TiVMo2O6 (R3, rhombohedral), uniaxially strained by +2% along [0001], zero transverse strain by PBEsol+DMFT => theoretical VBM–CBM gap 0.00 eV
GaB3N3As (P3m1, trigonal) by DFT (PBEsol) => theoretical VBM–CBM gap 0.00 eV
Zr4GaSi (I422, tetragonal), under 1.5 GPa pressure by hybrid DFT (HSE06) => theoretical VBM–CBM gap 0.00 eV
Cs2LiRhF6 (P-3m1), +2% uniaxial strain along [11-20] by DFT (r2SCAN) => theoretical VBM–CBM gap 2.81 eV